Calculated properties

DFT (r2SCAN) gives Mg5HfIn6 (Immm) a ρλ product along the least favorable axis of 16.7 ×10⁻¹⁶ Ω m². DFT (r2SCAN) gives NaAgF3 (P21/c) a Néel temperature of 37 K, a mean-field ordering temperature of 297 K and a Weiss constant θ of -328 K. DFT (r2SCAN) gives Rb2SnI3Br (Immm) a r2SCAN gap without SOC of 0.97 eV. DFT (r2SCAN) gives CaPd5In2 (Immm) a plasma frequency of 4.05 eV, a √⟨v_F²⟩ of 5.99 ×10⁵ m/s, a product of resistivity and mean free path of 20.7 ×10⁻¹⁶ Ω m², a lowest plasma frequency ωp of 3.13 eV, a Drude plasma energy (maximum over directions) of 5.13 eV and a best-axis ρλ of 15.8 ×10⁻¹⁶ Ω m². DFT (r2SCAN) gives Y3Mg4Ag (P4/mmm) a width of the hyperbolic region of 0.00 eV and a mean imaginary dielectric constant ε₂ due to interband transitions at wavelengths of 800 to 2500 nm of 38. DFT (r2SCAN) gives Y3RhSn3Ge2 (P-62m) a minimum Rh–Sn interatomic distance of 2.77 Å, a minimum Sn–Ge interatomic distance of 2.89 Å and a minimum Y–Rh interatomic distance of 3.03 Å. DFT (r2SCAN) gives Sc6GaS4 (Cmcm) a plasma frequency of 2.38 eV, a √⟨v_F²⟩ of 2.78 ×10⁵ m/s, a product of resistivity and mean free path of 26.5 ×10⁻¹⁶ Ω m², a lowest plasma frequency ωp of 1.91 eV, a Drude plasma energy (maximum over directions) of 2.65 eV and a best-axis ρλ of 22.3 ×10⁻¹⁶ Ω m². DFT (r2SCAN) predicts that Sc2P3N7 (P-42_1m) has a hydrostatic pressure coefficient of the energy gap of 17.0 meV/GPa, a calculated band-gap deformation potential dE_g/d ln V of -3.29 eV, a calculated V(∂Eg^dir/∂V) of -5.04 eV and a K of 194 GPa. DFT (r2SCAN) gives Ni3Pt (P6_3/mmc) an interband contribution to ε2 at 3 eV of 12 and an interband contribution to ε2 at 5 eV of 5.8. r2SCAN+U shifted to the HSE06 gap predicts that Li2NiMn2O6 (Cmce) has an absorption threshold for vertical transitions at α = 1 μm⁻¹ of 3.34 eV, a calculated onset energy in excess of the band gap Eg of 0.13 eV, an absorption threshold for vertical transitions at α = 10 μm⁻¹ of 3.89 eV, a linear absorption coefficient (direct transitions, 589 nm) of 0.00 per μm and an ideal PCE at 0.5 μm absorber thickness (direct transitions only) of 1.3 %. r2SCAN+rVV10 gives C16H24AgKN4O12 (I4/m) a C11 of 37.8 GPa, a C12 of 9.0 GPa, a C13 of 10.5 GPa, a C33 of 49.5 GPa, a C44 of 2.1 GPa and a C66 of 12.0 GPa. r2SCAN shifted to the HSE06 gap+SOC gives Na3NpO4(OH)2·6H2O (C2/c) a RI at 589 nm (along a) of 1.58, an index of refraction along b at a wavelength of 589 nm of 1.66 and a n(589 nm, E ⊥ ab) of 1.72. DFT (r2SCAN) predicts that La(HCO2)3 (R3m) has a 5d orbital population per La atom (occupied states) of 1.1, a mean energy of the filled lanthanum 5d states measured from the valence band edge of -3.63 eV, a 4f orbital population per La atom (occupied states) of 0.2, a mean energy of the filled lanthanum 4f states measured from the valence band edge of -2.40 eV, a 1s orbital population per H atom (occupied states) of 0.8 and a mean energy of the filled hydrogen 1s states measured from the valence band edge of -5.34 eV. DFT (r2SCAN) gives YScSn2 (Pmc2_1) an interband contribution to ε2 at 3 eV of 15 and an interband contribution to ε2 at 5 eV of 10. DFT (r2SCAN) gives NaMgCoH6 (F-43m) a mean Bader charge on sodium atoms of 0.84 e, a mean Bader charge on magnesium atoms of 1.72 e, a mean Bader charge on cobalt atoms of 0.20 e and a mean Bader charge on hydrogen atoms of -0.46 e. r2SCAN+rVV10 gives SrNpBr6 (R-3) a local magnetic moment on Np of 2.97 μ_B.